DFT results

compound, space group, case, method, remark, result
a Si dangling bond (backed by two Si and one O) with added SH near the interface of HfO2/SiO2 on Si(001), -, "0.6 Å into the Si from interface 1, the upper (001) face of Si against SiO2", HISS, "one site in one model; the site was built around H, so may be tight; a lower structure may be missing; not checked against measurements", "passivation reaction energy (negative if exothermic) exchanging atoms with orthorhombic S8 and H2 molecules (Fermi level at mid-gap of Si) -1.61 eV; E(products) − E(reactants) for passivation by H2S yielding 1/2 H2, with εF at silicon midgap -1.11 eV"
gaseous CoO, -, name: cobalt monoxide, ωB97M-V without VV10//ωB97X-D3(BJ), not checked against measurements, isotropic static electronic polarizability 6.81 Å3
reaction of HCl with GaCl2(H2O)–NH2 (model compound for GaN) that cleaves the Ga–N linkage in aqueous solution, -, "with 3 extra waters treated explicitly, 1 mol L⁻¹ preassembled etchant, metal first coordinates the incoming group", r2SCAN-D4/SMD//B3LYP-D4, this method missed its lab check; includes the metal's uptake of water; the metal may hold too few waters, "G(reactant complex) − G(separated reactants) at 25 °C -5.6 kJ mol⁻¹; first transition-state free energy referenced to the reactants at infinite separation (gallium–chlorine bond formation, 25 °C) 20.4 kJ mol⁻¹; Gibbs energy with respect to the infinitely separated reactants of the intermediate with the bond intact and a new group other than water coordinated to the metal at 25 °C -5.9 kJ mol⁻¹; Gibbs free energy of TS2 (Ga–N bond cleavage with H transfer) relative to the separated reactants at 25 °C 37.8 kJ mol⁻¹; relative free energy of the product complex (PC) at 25 °C, with the sum of the isolated reactants set to zero -25.9 kJ mol⁻¹"
Si–O bond cleavage in Si(OSiH3)2(OH)-OSiH3 (a cluster model of SiO2) by NH2O⁻ in aqueous solution, -, "plus 3 explicit H2O, etchant conc. 1 M, proceeding associatively", ωB97M-V/C-PCM//B3LYP-D4, "this method missed its lab check; B3LYP-D4 and ωB97M-V disagree, so the saddle may be misplaced; a lower path may exist", Gibbs energy of activation at 25 °C taken as the largest increase from the reactants or any preceding minimum 70.8 kJ mol⁻¹; log10 of the Eyring rate constant per bond (s⁻¹) at 25 °C and 1 M etchant 0.4
amorphous In-Ga-Zn-O (In:Ga:Zn = 1:1:2), -, hydroxyl's O at interstitial H (charge +1), HSE06 on r2SCAN geometries, such values missed their lab check; a learned potential made the glass; some sites include a lasting rearrangement of the glass, 6-site mean of the magnitude of C_Q = eQV_zz/h for O-17 bound to 1 In and 2 Zn 5.41 MHz
α-quartz SiO2, P3221, "S on O's site next to a vacancy of O, net spin 1 μB at charge +1 and 0 μB at charge 0, in a metastable form at charge +1", HSE06 hybrid DFT, one charge is never the lowest (negative U); such values missed their lab check, "Franck–Condon relaxation energy in charge state +1 after a vertical transition from charge state 0 1.00 eV; Huang–Rhys factor in charge state +1, starting from the geometry of charge state 0 20; effective mode energy in charge state +1, one-dimensional +1/0 configuration coordinate 39 meV; Franck–Condon relaxation energy in charge state 0 after a vertical transition from charge state +1 1.09 eV; Huang–Rhys factor in charge state 0, starting from the geometry of charge state +1 20; effective mode energy in charge state 0, one-dimensional +1/0 configuration coordinate 44 meV"
bare non-crystalline Al2O3, -, "O atom (in OH; bonded to H, and to Al of the surface; accepting an H bond from O) of reacted H2O (split into OH (on Al) and H (on O)), 0.90 nm⁻² coverage", PBEsol ΔSCF on r2SCAN+rVV10 geometries, "not checked against measurements; one small patch, and a learned potential made the glass; other products may be lower", shift in O 1s core ionisation energy relative to oxygen attached to 2 H in H2O gas -1.97 eV
IGZO, P2/m, "nitrogen interstitial defect (N_i), Ga and Zn ordered in rows, charge +2, spin 1/2, about Cs symmetry, nucleus: N with 2 O at 1.33 to 1.36 Å and 1 In at 2.20 Å, part of the defect and with the most spin", HSE06 hybrid DFT, -, ¹⁴N A-tensor eigenvalue of smallest magnitude 3.04 MHz; ¹⁴N HFC principal value Aii (second largest in magnitude) 4.58 MHz; ¹⁴N hyperfine A-tensor eigenvalue with the largest absolute value 130 MHz; part of the ¹⁴N hyperfine constant a_iso due to core-electron spin polarization -41.6 MHz
Ga substituting for one Ti atom at a depth of 4.2 Å in Al-terminated γ-TiAl(110), -, planes indexed using the cell with four atoms, rev-vdW-DF2, -, Ga z-coordinate relative to the top atoms of the clean slab (positive towards vacuum) -4.15 Å; off-centre displacement of the gallium atom 0.01 Å; shortest Ga–Ti distance 2.69 Å; shortest Ga–Al distance 2.86 Å; atoms-in-molecules (AIM) charge of gallium -0.88 e; maximum host-atom displacement 0.12 Å
Hf0.5Zr0.5O2 in the tetragonal P42/nmc phase with 12.5% gallium and 12.5% tantalum substitution on the cation sublattice, -, "cell and ions relaxed to zero stress, single Hf12Zr12Ga4Ta4O64 SQS cell", HSE06 hybrid DFT, "not checked against measurements; the tetragonal cell is distorted, and is tetragonal only on average", shortest edge length of the pseudo-cubic unit cell 5.024 Å; median of the three pseudocubic lattice parameters 5.032 Å; largest pseudocubic lattice parameter 5.307 Å
dissociation of adsorbed CH3NH into adsorbed CH2NH and H on the Si/Ti-terminated Ti5Si3(0001) surface, -, -, rev-vdW-DF2, not checked against measurements; the program warned about an electronic state, "reaction energy relative to isolated adsorbed species, without coadsorbate interactions -0.96 eV"
wurtzite AlN, P63mc, "interstitial Na, charge +1, no free-carrier scattering, 1e20 defects/cm³, 300 K, relaxation-time approximation", r2SCAN + T-matrix and Boltzmann transport, this method missed its lab check on dopants that give free carriers; the defect's scattering is probably a little low, vibrational frequency below which modes carry 50% of the phonon heat flux 3.8 THz; phonon mean free path ℓ at which the normalised accumulated κ is 50% 550 nm
alpha-AlF3, R-3c, interstitial Ti, r2SCAN meta-GGA, -, nearest-neighbor Ti-F distance (charge state +3) 1.98 Å; nearest-neighbor Ti-F distance (charge state +2) 2.11 Å; nearest-neighbor Ti-F distance (charge state +1) 2.18 Å; nearest-neighbor Ti-F distance (charge state 0) 2.17 Å; nearest-neighbor Ti-F distance (charge state -1) 2.09 Å; nearest-neighbor Ti-F distance (charge state -2) 2.09 Å
NiAl(110) with 1.1 bromine atoms per square nanometre on the terrace, -, "etch step *AlBr + *Br → AlBr2(g) (the Al is an adatom, and takes Br from the terrace), in-plane supercell area: 0.92 nm2", RPBE//r2SCAN+rVV10, not checked against measurements; the open-shell product is less sure, net reaction energy after product desorption 1.90 eV; E_des of the gaseous product 2.22 eV
InAs(110) surface without adsorbates, -, "reaction SiMe3(NMe2) → SiMe3* + NMe2* (dissociative adsorption), 1.57 nm² simulation cell", r2SCAN+rVV10, this method missed its lab check on barriers, "surface reaction barrier from the adsorbed reactant, E_act 1.63 eV; saddle-point energy relative to the separated reactants 0.51 eV; Ea,rev 0.81 eV; energetic span of the reaction path (largest rise from any state to a later one) 1.63 eV"
gaseous Fe(CO)3(CNMe), -, name: tricarbonyl(methyl isocyanide)iron, PBE0-D3(BJ)//ωB97X-D3(BJ), a ground state's spin is unsure, relative electronic energy of the singlet (triplet = 0) 0.36 eV
bare monoclinic WO3(001), -, "ordered monolayer of the carboxylic acid C13H26O2 (R-COOH → RCOO* + H*, R = dodecyl, H* on a surface anion)", optB88-vdW on rev-vdW-DF2 geometries, "not checked against measurements; a small difference, which magnifies errors; at one density or more, protons moved, so the layer isn't quite the equation's product", grafting energy per additional molecule between grafting densities of 1.84 and 3.69 nm⁻² (negative = favourable) -2.9 eV
gas-phase silylation SiHCl3 + SiHCl3 → Si2Cl6 + H2, -, -, transition-state theory with Eckart tunneling on PBE0-D3(BJ)//ωB97X-D3(BJ), not checked against measurements, log₁₀[k∞(100 °C)/(cm³ molec⁻¹ s⁻¹)] -51.5; log₁₀[k∞(200 °C)/(cm³ molec⁻¹ s⁻¹)] -43.8; log₁₀[k∞(300 °C)/(cm³ molec⁻¹ s⁻¹)] -38.8; log₁₀[k∞(400 °C)/(cm³ molec⁻¹ s⁻¹)] -35.2
adsorbate-free W(110), -, "surface W atom (bonded to 10 W, and to O of the adsorbate; 0.1 Å above the adsorbate-free surface's top heavy atom; one of 2 alike) beside intact adsorbed hexafluoroacetylacetone (enol), 0.88 nm⁻² coverage", RPBE ΔSCF on r2SCAN+rVV10 geometries, "its lab check passed, but had no case like this", tungsten 4f7/2 electron binding energy below the Fermi level after calibration against a single experimental peak 31.39 eV; XPS chemical shift of W 4f7/2 from the substrate component 0.00 eV
the gas-phase dissociation W(CO)4(NH3) → W(CO)3(NH3) + CO, -, -, ωB97M-V//ωB97X-D3(BJ), not checked against measurements, dissociation energy at 0 K 1.72 eV
Si(110) surface with each topmost Si atom bonded to one H atom, -, "etch step (*Si)(*SiH)2SiH + HCl(g) → (*Si)(*SiH)2SiCl + H2(g) (HCl replacing H), lateral cell size: 1.25 nm²", r2SCAN+rVV10, this method missed its lab check on barriers, E(TS) − E(adsorbed reactants) 1.36 eV; relative TS energy (separated reactants = 0) 1.23 eV; ΔE‡_rev (adsorbed products → TS) 1.29 eV
MoCo2B4, Immm, "r2SCAN-relaxed structure, a < b < c", HSE06 hybrid DFT, -, "specific Sharvin conductance, (001) plane 0.378 ×10¹⁵ S/m²; specific Sharvin conductance, (100) plane 0.510 ×10¹⁵ S/m²; specific Sharvin conductance, (010) plane 0.613 ×10¹⁵ S/m²; specific Sharvin conductance, (110) plane 0.586 ×10¹⁵ S/m²; specific Sharvin conductance, (101) plane 0.505 ×10¹⁵ S/m²; specific Sharvin conductance, (011) plane 0.602 ×10¹⁵ S/m²"
gas-phase reaction PH2(OEt) → PH3 + MeCHO, -, -, ωB97M-V//PBE0-D3(BJ), not checked against measurements, "Δ‡H at 298 K (one step) 321.2 kJ mol⁻¹; one-step free-energy barrier, ΔG‡, at T = 298 K and p = 1 bar 321 kJ mol⁻¹; one-step free-energy barrier, ΔG‡, at T = 500 K and p = 1 bar 321 kJ mol⁻¹; one-step free-energy barrier, ΔG‡, at T = 700 K and p = 1 bar 320 kJ mol⁻¹"
"defect of charge +2 consisting of holes self-trapped as a peroxide in an amorphous oxide of indium, gallium and zinc in the atomic ratio 2:1:2", -, average for sites at the top of the valence band, HSE06 (relaxed in HSE06), "a learned potential made the glass; not checked against measurements, and a related check on crystals missed", correlation energy U -0.57 eV
V_O with added N near the a-Al2O3/a-In3GaZn2O8 interface, -, "d_int = 6.7 Å (in a-In3GaZn2O8, from interface #2)", r2SCAN meta-GGA, one site in one model; shallow levels aren't counted; includes a wider rearrangement of the stack, stable charge state at the a-In3GaZn2O8 VBM 4 e; stable charge state with the Fermi level at the conduction band minimum of a-In3GaZn2O8 -1 e
amorphous Si28B24N54C8H10 cell representing SiBCN with 8 at.% H, -, "reaction B-C + NH3 → B-NH2 + H-C of one molecule with one B-C bond, at one 1.64 Å bond picked for a low transition state and for a low product, with the attacked B bonded to 1 N and 2 C, and the leaving C to 2 B and 2 Si at angles of 91°, 117° and 121° to the bond", r2SCAN on r2SCAN+rVV10 geometries, "barely checked against measurements; the glass is a bond-switching model; this glass's gap and easiest reactions may be those of defects; probably about 0.2 eV too low, to judge by coupled cluster on molecules", saddle-point energy (isolated molecule + pristine glass taken as zero) 0.05 eV; activation energy relative to the molecule's lowest-energy state next to the bond 1.08 eV
"hydrogen interstitial defect in a-Ga-Zn-O, Ga/Zn = 2/1", -, "H bound to Zn/Ga at 1.63/1.79 Å, q = -1, no O closer to H than the one at 2.42 Å", r2SCAN meta-GGA, a learned potential made the glass; this method's wavenumbers just missed their lab check, highest harmonic wavenumber of H 1554 cm⁻¹; net charge on H by Bader partitioning -0.44 e
SiF4* dissociation to SiF3* + F* at the (211) surface of iridium, -, -, harmonic transition-state theory on RPBE//rev-vdW-DF2, "the reactant is unbound in this method, so this means little", log10 of the forward rate constant in s⁻¹ at 200 °C 1.8; log10 of the forward rate constant in s⁻¹ at 300 °C 3.6; log10 of the forward rate constant in s⁻¹ at 400 °C 4.8
aqueous cleavage of the Si-O bond of SiF3-OSiH3 (a cluster model of SiO2) by water (helped by NH4⁺), -, "plus 3 explicit H2O, etchant conc. 1 M, proceeding associatively", ωB97M-V/C-PCM//B3LYP-D4, this method missed its lab check; the change with temperature is unreliable, log10 of the Eyring rate constant per bond (s⁻¹) at 80 °C and 1 M etchant 3.3
Ru(0001) with a quarter monolayer of atomic oxygen adsorbed at hcp hollows in a (2×2) arrangement, -, "N atom (in C2H6N; bonded to 2 C, and to 2 Ru of the surface) of the adsorbed product of the step Ti(NMe2)4 → Ti(NMe2)3* + NMe2*, 0.99 nm⁻² coverage", RPBE ΔSCF on r2SCAN+rVV10 geometries, not checked against measurements; the product may have lower forms, "Fermi-referenced N 1s BE plus the adsorbate-free surface's work function, minus the 1s BE of nitrogen bonded to 2 C and Ti in gas-phase TDMAT 0.95 eV"
InP (F-43m) with 6.25% of the P atoms replaced by C (1.2×10²¹ cm⁻³), -, "neutral dopant repeated periodically, cell clamped at the dopant-free r2SCAN+rVV10 lattice, SO coupling ignored", r2SCAN meta-GGA, not checked against measurements, calculated undoped host band gap 1.083 eV
C, Fd-3m, "intrinsic stacking fault on (111), under 2% compressive biaxial strain in the plane", LDA on r2SCAN geometries, not checked against measurements, planar fault energy 150 mJ/m²